According to PBE0-D3(BJ) on r2SCAN+rVV10 geometries, the reaction Si-N + H2S → Si-SH + H-N of one molecule with one Si-N bond in hydrogenated amorphous silicon nitride (SiN:H) with 20% H (modelled as Si44N62H26) (mean over 3 typical bonds) (remark: barely checked against measurements; the glass is a bond-switching model; probably about 0.2 eV too low, to judge by coupled cluster on molecules; many such bonds gave no path; at some sites the attacked bond doesn't fully break; at some sites it includes a lasting rearrangement of the glass; at some sites a higher saddle may lie on the way) has a transition-state energy (relative to the free gas and the empty glass) of 2.47 eV. At the optB88-vdW//r2SCAN+rVV10 level, the reaction O-H* + Ru(EtCp)(dmpd) → O-Ru(EtCp)* + Hdmpd (Ru(EtCp)(dmpd) = (2,4-dimethylpentadienyl)(ethylcyclopentadienyl)ruthenium) on Cu2O(100) with 5.6 bridging OH per nm² (a model of copper's native oxide) (1.43 nm² cell) (remark: r2SCAN+rVV10 missed its lab check on barriers; the saddle may be that of another motion) shows a transition-state energy (relative to the separated reactants) of 0.04 eV. According to r2SCAN+rVV10, the reaction O-H* + Mo(MeCp)(CO)2(NO) → O-Mo(CO)2(NO)* + MeCpH (Mo(MeCp)(CO)2(NO) = dicarbonyl(methylcyclopentadienyl)(nitrosyl)molybdenum) at a full inhibitor layer of aniline (bound by aniline + OH* → C6H6N* + H2O; 4.5 per nm²), less one molecule per cell, on OH-terminated amorphous Al$_{2}$O$_{3}$ (7.2 OH nm⁻²) (1.11 nm² cell) (remark: not checked against measurements; from a constrained structure, not a true saddle; one patch of a glass that a learned potential made; the slab has a lower form) has a transition-state energy (relative to the separated reactants) of 4.17 eV, an activation barrier (from the adsorbed state) of 4.82 eV and a shift of the transition-state energy by the inhibitor (inhibited less uninhibited surface, each at its best site) of 3.99 eV. According to rev-vdW-DF2//r2SCAN+rVV10, the reaction Ru(chd)(CO)3 → Ru(chd)(CO)2* + CO (Ru(chd)(CO)3 = tricarbonyl(1,3-cyclohexadiene)ruthenium) at a full inhibitor layer of acetylacetone (enol) (bound by Hacac + NH2* → C5H7O2* + NH3; 3.4 per nm²), less one molecule per cell, on amorphous Si3N4 with 4.3 NH2 and 4.3 NH per nm² (1.16 nm² cell) (remark: not checked against measurements; a lower path may exist; from a constrained structure, not a true saddle; its edge-sharing tetrahedra may be unusually reactive; one patch of a glass that a learned potential made; the slab has a lower form) has a transition-state energy (relative to the separated reactants) of 1.79 eV, an activation barrier (from the adsorbed state) of 2.47 eV and a shift of the transition-state energy by the inhibitor (inhibited less uninhibited surface, each at its best site) of 0.90 eV. At the ωB97M-V//r2SCAN+rVV10 with a CCSD(T) cluster correction level, the reaction OH* + triazole → C2H2N3* + H2O (triazole = 1,2,4-triazole) on OH-terminated amorphous SiO$_{2}$ (4.1 OH nm⁻²) (1.45 nm² cell) (remark: r2SCAN+rVV10 missed its lab check on barriers; one patch of a glass that a learned potential made; the slab has a lower form) shows a transition-state energy (relative to the separated reactants) of 0.23 eV. According to r2SCAN+rVV10, the reaction Si-N + NH3 → Si-NH2 + H-N of one molecule with one Si-N bond in a-SiCN:H with 39 at.% H (modeled as Si$_{36}$N$_{22}$C$_{28}$H$_{54}$) (at one 1.77 Å bond picked for a low transition state, with the attacked Si bonded to 3 N and 1 C, and the leaving N to 3 Si at angles of 118° and 122° to the bond) (remark: barely checked against measurements; the glass is a bond-switching model; probably about 0.2 eV too low, to judge by coupled cluster on molecules) has a transition-state energy (relative to the free gas and the empty glass) of 0.80 eV and an activation barrier (from the molecule's lowest state beside the bond) of 1.20 eV. According to rev-vdW-DF2//r2SCAN+rVV10, the reaction [C2F3O2]* + Ru(tmm)(CO)3 → [C2F3O2]Ru(tmm)(CO)2* + CO (Ru(tmm)(CO)3 = tricarbonyl(trimethylenemethane)ruthenium) at a full inhibitor layer of CF3COOH (bound by CF3COOH → C2O2F3* + ½ H2; 5.6 per nm²), less one molecule per cell, on clean TiN (100) facet (1.78 nm² cell) (remark: not checked against measurements; from a constrained structure, not a true saddle) has a transition-state energy (relative to the separated reactants) of 5.09 eV. At the ωB97M-V//r2SCAN+rVV10 level, the reaction [C4H9S]* + Hf(MeCp)2Me(OMe) → Me* + [C4H9S]Hf(MeCp)2(OMe) (Hf(MeCp)2Me(OMe) = methoxo(methyl)bis(methylcyclopentadienyl)hafnium) at a full inhibitor layer of butanethiol (bound by BuSH + OH* → C4H9S* + H2O; 3.3 per nm²), less one molecule per cell, on amorphous HfO2 with 6.7 OH per nm² (1.19 nm² cell) (remark: not checked against measurements; one patch of a glass that a learned potential made) shows a transition-state energy (relative to the separated reactants) of 0.25 eV, an activation barrier (from the adsorbed state) of 1.33 eV, a reaction energy (from the separated reactants to the adsorbed products) of 0.20 eV and a reaction energy (from the separated reactants to the separated products) of 1.61 eV. At the r2SCAN on r2SCAN+rVV10 geometries level, the reaction Si-CH3 + H2 → Si-H + CH4 of one molecule with one Si-CH3 bond in OSG network (SiCOH) of composition Si$_{30}$C$_{10}$O$_{55}$H$_{30}$ with a third as many CH3 groups as silicon atoms (at one 1.83 Å bond picked for a low transition state, with the attacked Si bonded to 3 O and 1 C, and the leaving C to 3 H and 1 Si at angles of 107°, 112° and 113° to the bond) (remark: barely checked against measurements; the glass is a bond-switching model; other bonds change too; probably about 0.2 eV too low, to judge by coupled cluster on molecules) shows a transition-state energy (relative to the free gas and the empty glass) of 2.91 eV and an activation barrier (from the molecule's lowest state beside the bond) of 2.93 eV. According to r2SCAN+rVV10, the reaction [C3H8N]* + HfCp(NMe2)3 → NMe2* + [C3H8N]Hf(C5H5)(NMe2)2* (HfCp(NMe2)3 = (cyclopentadienyl)tris(dimethylamido)hafnium) at a full inhibitor layer of trimethylamine (bound by NMe3 → C3H8N* + ½ H2; 3.4 per nm²), less one molecule per cell, on bare W(110) surface (1.48 nm² cell) (remark: not checked against measurements) has a transition-state energy (relative to the separated reactants) of 1.83 eV and an activation barrier (from the adsorbed state) of 2.90 eV. According to rev-vdW-DF2//r2SCAN+rVV10, the reaction [C4H7O2]* + Hf(NMe2)4 → NMe2* + [C4H7O2]Hf(NMe2)3* (Hf(NMe2)4 = tetrakis(dimethylamido)hafnium) at a full inhibitor layer of butanoic acid (bound by nPrCOOH → C4H7O2* + ½ H2; 6.3 per nm²), less one molecule per cell, on bare Ru(0001) surface (1.57 nm² cell) (remark: not checked against measurements; from a constrained structure, not a true saddle) has a transition-state energy (relative to the separated reactants) of 5.80 eV and an activation barrier (from the adsorbed state) of 6.30 eV. At the HSE06-D3(BJ)//r2SCAN+rVV10 level, the reaction HfCp(OMe)3 → Hf(C5H5)(OMe)2* + OMe* (HfCp(OMe)3 = (cyclopentadienyl)trimethoxohafnium) on (0001) surface of wurtzite CoO bearing 5.7 bridging OH groups per square nanometre, representing cobalt native oxide (1.40 nm² cell) (remark: r2SCAN+rVV10 missed its lab check on barriers; other bonds change too; the saddle may be that of another motion) shows a transition-state energy (relative to the separated reactants) of -1.65 eV. At the rev-vdW-DF2 on r2SCAN+rVV10 geometries level, the reaction Si-O + HF → Si-F + H-O of one molecule with one Si-O bond in amorphous Si4O5N2 (at one 1.61 Å bond picked as typical, with the attacked Si bonded to 2 O and 2 N, and the leaving O to 2 Si at an angle of 167° to the bond) (remark: barely checked against measurements; a learned potential made the glass; other bonds change too; probably about 0.2 eV too low, to judge by coupled cluster on molecules; a higher saddle may lie on the way) shows a transition-state energy (relative to the free gas and the empty glass) of 1.04 eV and an activation barrier (from the molecule's lowest state beside the bond) of 1.35 eV. According to rev-vdW-DF2//r2SCAN+rVV10, the reaction [C2H4O]H* + HfCl4 → [C2H4O]HfCl3* + HCl at a full inhibitor layer of ethanol (bound by EtOH → C2H5O* + ½ H2; 4.2 per nm²) on bare Pt(111) surface (1.67 nm² cell) (remark: not checked against measurements; from a constrained structure, not a true saddle; the reference layer relaxed to a lower form) has a transition-state energy (relative to the separated reactants) of -0.11 eV and an activation barrier (from the adsorbed state) of 1.12 eV. According to PBE0-D3(BJ) on r2SCAN+rVV10 geometries, the reaction Si-F + HCl → Si-Cl + HF of one molecule with one Si-F bond in fluorosilicate glass (SiOF) with 7% F (modelled as Si36F8O68) (at one 1.58 Å bond picked for a low transition state, with the attacked Si bonded to F at 1.58, O at 1.61, O at 1.61 and O at 1.61 Å, and the leaving F to 1 Si) (remark: barely checked against measurements; the glass is a bond-switching model; probably about 0.2 eV too low, to judge by coupled cluster on molecules) has a transition-state energy (relative to the free gas and the empty glass) of 1.52 eV and an activation barrier (from the molecule's lowest state beside the bond) of 1.87 eV. At the optB88-vdW//r2SCAN+rVV10 level, the reaction O-H* + Hf(NMe2)4 → O-Hf(NMe2)3* + HNMe2 (Hf(NMe2)4 = tetrakis(dimethylamido)hafnium) at a full inhibitor layer of aniline (bound by aniline + OH* → C6H6N* + H2O; 2.7 per nm²), less one molecule per cell, on amorphous MoO3 with 4.1 OH per nm² (a model of molybdenum's native oxide) (1.46 nm² cell) (remark: not checked against measurements; from a constrained structure, not a true saddle; one patch of a glass that a learned potential made; the true top may be higher) shows a transition-state energy (relative to the separated reactants) of -1.57 eV and an activation barrier (from the adsorbed state) of 0.37 eV. According to r2SCAN+rVV10, the reaction Si-O + H2O → Si-OH + H-O of one molecule with one Si-O bond in borophosphosilicate glass (BPSG) with 3 B and 2 P atoms per 14 Si atoms (Si$_{28}$B$_{6}$P$_{4}$O$_{75}$ cell) (at one 1.64 Å bond picked as typical, with the attacked Si bonded to 4 O, and the leaving O to 2 Si at an angle of 128° to the bond) (remark: barely checked against measurements; the glass is a bond-switching model; probably about 0.2 eV too low, to judge by coupled cluster on molecules; a higher saddle may lie on the way) has a transition-state energy (relative to the free gas and the empty glass) of 1.15 eV and an activation barrier (from the molecule's lowest state beside the bond) of 1.67 eV. At the rev-vdW-DF2//r2SCAN+rVV10 level, the reaction MoO2Cl2 → MoO2Cl2* (between the inhibitors) at a full inhibitor layer of hexafluoroacetylacetone (enol) (bound by Hhfac → C5HO2F6* + ½ H2; 2.6 per nm²) on bare Mo(110) surface (1.54 nm² cell) (remark: not checked against measurements; the inhibitors move aside, over an unknown barrier; the top may be a constrained point on the way into the layer) shows a transition-state energy (relative to the separated reactants) of 0.92 eV and an activation barrier (from the adsorbed state) of 1.22 eV. According to PBE0-D3(BJ) on r2SCAN+rVV10 geometries, the reaction Hf-O + H2O → Hf-OH + H-O of one molecule with one Hf-O bond in amorphous Hf2Si2O5N2 (lowest found in a search over such bonds) (remark: barely checked against measurements; a learned potential made the glass; probably about 0.2 eV too low, to judge by coupled cluster on molecules; the search is unsure in glasses with a metal; the attacked bond doesn't fully break) has a transition-state energy (relative to the free gas and the empty glass) of -0.84 eV. According to optB88-vdW//r2SCAN+rVV10, the reaction Hf(NMe2)4 → HfC8H24N4(H)* (in which the surface's O-H bond parts, with what it took from the surface in brackets; Hf(NMe2)4 = tetrakis(dimethylamido)hafnium) on a-Si$_{2}$N$_{2}$O with NH$_{2}$, OH and NH surface densities of 1.7, 3.4 and 3.4 nm⁻² (1.18 nm² cell) (remark: r2SCAN+rVV10 missed its lab check on barriers; from a constrained structure, not a true saddle; its edge-sharing tetrahedra may be unusually reactive; one patch of a glass that a learned potential made; the slab has a lower form) has a transition-state energy (relative to the separated reactants) of -1.53 eV. At the optB88-vdW//r2SCAN+rVV10 level, the reaction Ru(tmm)(CO)3 → Ru(tmm)(CO)2* + CO* (Ru(tmm)(CO)3 = tricarbonyl(trimethylenemethane)ruthenium) at a full inhibitor layer of 1-octanethiol (bound by OctSH → C8H17S* + ½ H2; 6.1 per nm²) on bare Cu(111) surface (1.48 nm² cell) (remark: not checked against measurements; a surface atom is drawn up, over an unknown barrier; an inhibitor lifts off the surface, over an unknown barrier; from a constrained structure, not a true saddle; includes a rearrangement of the surface; the inhibitors move aside, over an unknown barrier) shows a transition-state energy (relative to the separated reactants) of 4.50 eV, an activation barrier (from the adsorbed state) of 4.96 eV and a shift of the transition-state energy by the inhibitor (inhibited less uninhibited surface, each at its best site) of 4.54 eV. According to r2SCAN+rVV10, the reaction O-[C4H12NSi]* + HfCl4 → O-HfCl3* + [C4H12NSi]Cl* at a full inhibitor layer of bis(dimethylamino)dimethylsilane (bound by SiMe2(NMe2)2 + H* → SiC4H12N* + C2H7N; 2.0 per nm²) on OH-terminated amorphous TiO$_{2}$ (4.1 OH nm⁻²) (1.46 nm² cell) (remark: not checked against measurements; one patch of a glass that a learned potential made) has a transition-state energy (relative to the separated reactants) of -0.26 eV, an activation barrier (from the adsorbed state) of 1.03 eV and a reaction energy (from the separated reactants to the adsorbed products) of -0.82 eV. According to optB88-vdW//r2SCAN+rVV10, the reaction Cl* + Si2H6 → SiH3* + SiH3Cl on chlorine-passivated Si$_{0.5}$Ge$_{0.5}$(100)-(2×1) surface with a single Cl on every dimer atom (1.22 nm² cell) (remark: r2SCAN+rVV10 missed its lab check on barriers; one random arrangement of the alloy) has a transition-state energy (relative to the separated reactants) of 1.37 eV. At the PBE0-D3(BJ) on r2SCAN+rVV10 geometries level, the reaction Si-Si + HF → Si-F + H-Si of one molecule with one Si-Si bond in a-Si:H with C_H = 10 at.% (simulation cell: H$_{12}$Si$_{108}$) (at one 2.49 Å bond picked for a low transition state, with the attacked Si bonded to 4 Si, and the leaving Si to 4 Si at angles of 82°, 111° and 132° to the bond) (remark: barely checked against measurements; a learned potential made the glass; other bonds change too; some cells of the glass have a lower form; probably about 0.2 eV too low, to judge by coupled cluster on molecules; the highest of 2 saddles) shows a transition-state energy (relative to the free gas and the empty glass) of 0.76 eV. At the rev-vdW-DF2//r2SCAN+rVV10 level, the reaction [C6H5N]H* + MoO2Cl2 → [C6H5N]MoOCl2(OH)* at a full inhibitor layer of aniline (bound by aniline + OH* → C6H6N* + H2O; 3.9 per nm²) on OH-terminated amorphous Ta$_{2}$O$_{5}$ (4.7 OH nm⁻²) (1.27 nm² cell) (remark: not checked against measurements; one patch of a glass that a learned potential made; the slab has a lower form) shows a transition-state energy (relative to the separated reactants) of 1.18 eV, an activation barrier (from the adsorbed state) of 1.62 eV and a reaction energy (from the separated reactants to the adsorbed products) of 0.54 eV.